Computed values

With rev-vdW-DF2, we obtain for the band of the in-plane vibration of H bonded to three Rh (the higher in wavenumber of 2 such; one mode per cell) at the reacting site before the step NMe2* + H* → HNMe2 (earlier: HNMe2 dissociates at a bond to H) on bare rhodium (111) substrate (1.0 nm² cell) (remark: not checked against measurements) an infrared intensity (per cell, field normal to the surface) of 0.2 km/mol.

With rev-vdW-DF2, we obtain for the band of the rock of CH3 bonded to Si (the highest in wavenumber of 3 such; 2 modes per cell) at the reacting site after the step SiMe2(NMe2)2 → SiMe2(NMe2)* + NMe2* on pristine m-HfO2(-111) surface (1.3 nm² cell) (remark: not checked against measurements; the product may have lower forms) an infrared intensity (per cell, field normal to the surface) of 1.0 km/mol.

With PBEsol, we obtain for the band of the rock of CH3 bonded to Si (the highest in wavenumber of 3 such; 3 modes per cell) at the reacting site before the step O-SiMe3* + MoO2Cl2 → O-MoO2Cl* + SiMe3Cl (earlier: SiMe3(NMe2) binds at O-H and loses NMe2 as HNMe2) on hydroxylated α-cristobalite SiO2(101) (single silanols, 4.9 OH/nm²) (1.6 nm² cell) (remark: not checked against measurements; rough, from few k-points) an infrared intensity (per cell, summed over both in-plane directions) of 370 km/mol.

With PBEsol, we obtain for the band of the Si-H stretch of SiH bonded to three Si (3 modes per cell) at the reacting site before the step Si-H* + CoCp2 → Si-C5H5* + CoH(C5H5) on H-saturated Si(100)-2×1 (two H per dimer, one on each Si) (1.2 nm² cell) (remark: not checked against measurements; rough, from few k-points) an infrared intensity (per cell, summed over both in-plane directions) of 56 km/mol.

Calculations on the band of the antisymmetric Si-N stretch of NH2 bonded to two Si (one mode per cell) at the reacting site before the step N-MoF5* + NH3 → N-MoF4(NH2)* + HF (earlier: MoF6 binds at N-H and loses F as HF; one surface proton had also moved) on β-Si3N4(0001) functionalized with NH2 at 6.0/nm² and NH at 6.0/nm² (1.5 nm² cell) with rev-vdW-DF2 (remark: not checked against measurements; less sure, as it couples to atoms that were held) yield an infrared intensity (per cell, field normal to the surface) of 2.9 km/mol.

With r²SCAN+rVV10, we obtain for the band of the symmetric C-H stretch of CH2 bonded to C and three Mo (one mode per cell) at the reacting site after the step ZnEt2 → ZnEt* + Et* on bare Mo(110) (1.1 nm² cell) (remark: not checked against measurements; the product may have lower forms) an infrared intensity (per cell, field normal to the surface) of 0.0 km/mol.

Calculations on the band of the rock of CH3 bonded to N (the highest in wavenumber of 4 such; one mode per cell) at the reacting site after the step SiMe3(NMe2) → SiMe3* + NMe2* on bare gold (111) substrate (1.2 nm² cell) with PBEsol (remark: not checked against measurements; the real surface's full reconstruction is left out; the product may have lower forms) yield an infrared intensity (per cell, field normal to the surface) of 0.3 km/mol.

Calculations on the band of the symmetric Hf-Cl stretch of Cl bonded to Hf and In (mixed with the Hf-P stretch of P bonded to Hf and three In; one mode per cell) at the reacting site after the step HfCl4 → HfCl3* + Cl* on bare InP(110) surface with no adsorbates (1.5 nm² cell) with rev-vdW-DF2 (remark: not checked against measurements; the product may have lower forms) yield an infrared intensity (per cell, field normal to the surface) of 7.7 km/mol.

With PBEsol, we obtain for the band of the symmetric Mo-F stretch of F bonded to Ir and Mo (mixed with the Ir-Mo stretch of Mo bonded to five F and Ir; skeletal bend at Mo bonded to five F and Ir; the lower in wavenumber of 2 such; one mode per cell) at the reacting site after the step MoF6 → MoF5* + F* on bare Ir(111) (1.0 nm² cell) (remark: not checked against measurements; the product may have lower forms) an infrared intensity (per cell, field normal to the surface) of 10 km/mol.

Calculations on the band of the Al-O stretch of OH bonded to Al (mixed with the bend of OH bonded to Al; the 2nd highest in wavenumber of 3 such; one mode per cell) on OH-terminated amorphous Al2O3 (7.2 OH nm⁻²) (1.1 nm² cell) with PBEsol (remark: not checked against measurements; one small patch, and a learned potential made the glass; rough, from few k-points) yield an infrared intensity (per cell, summed over both in-plane directions) of 94 km/mol.

With rev-vdW-DF2, we obtain for the band of the symmetric Pt-C stretch of CH3 bonded to Pt (one mode per cell) at the reacting site after the step Pt(MeCp)Me3 → C9H15Pt* + H* (Pt(MeCp)Me3 dissociates at a C-H bond of the ring's methyl) on Ru(0001)-(2×2)-O (hcp hollow, 1/4 ML) (1.0 nm² cell) (remark: not checked against measurements; the product may have lower forms) an infrared intensity (per cell, field normal to the surface) of 11 km/mol.

Calculations on the band of the antisymmetric Al-C stretch of CH3 bonded to Al (mixed with the skeletal bend at Al bonded to two C and two O; one mode per cell) at the reacting site before the step O-H* + O-AlMe2* → (O)2AlMe* + CH4 (earlier: AlMe3 monomer binds at O-H and loses Me as CH4) on OH-terminated amorphous InGaZnO4 (6.9 OH nm⁻²) (1.2 nm² cell) with PBEsol (remark: not checked against measurements; one small patch, and a learned potential made the glass; rough, from few k-points) yield an infrared intensity (per cell, summed over both in-plane directions) of 180 km/mol.

With rev-vdW-DF2, we obtain for the band of the rock of CH3 bonded to N (the highest in wavenumber of 3 such; one mode per cell) at the reacting site after the step SiMe3(NMe2) → SiMe3* + NMe2* on bare copper (111) substrate (0.9 nm² cell) (remark: not checked against measurements; the product may have lower forms) an infrared intensity (per cell, field normal to the surface) of 1.1 km/mol.

With PBEsol, we obtain for the band of the bend of CH bonded to two C and W (mixed with the C-C stretch of CH bonded to two C and W; the 4th highest in wavenumber of 7 such; 2 modes per cell) at the reacting site after the step aniline → NHPh* + H* (aniline dissociates at a bond to H) on bare tungsten (110) substrate (1.1 nm² cell) (remark: not checked against measurements; the product may have lower forms) an infrared intensity (per cell, field normal to the surface) of 0.3 km/mol.

Calculations on the band of the antisymmetric La-O stretch of O bonded to Hf and three La (mixed with the Hf-O stretch of OH bonded to Hf and two La; skeletal bend at La bonded to eight O; one mode per cell) at the reacting site after the step O-H* + HfCl4 → O-HfCl3* + HCl on hydroxylated (0001) face of La2O3 in the hexagonal phase with an areal density of 10.0 OH per nm² (1.2 nm² cell) with rev-vdW-DF2 (remark: not checked against measurements; one of several forms of this termination; the product may have lower forms) yield an infrared intensity (per cell, field normal to the surface) of 0.5 km/mol.

Calculations on the band of the rock of CH3 bonded to N (mixed with the rock of CH3 bonded to C; the lower in wavenumber of 2 such; 4 modes per cell) at the reacting site after the step Hf(NEtMe)4 → Hf(NEtMe)3* + NEtMe* on p(2×2) asymmetric-dimer phase of bare Ge(100) (1.3 nm² cell) with PBEsol (remark: not checked against measurements; another conformer than in r2SCAN+rVV10; the product may have lower forms; rough, from few k-points) yield an infrared intensity (per cell, summed over both in-plane directions) of 95 km/mol.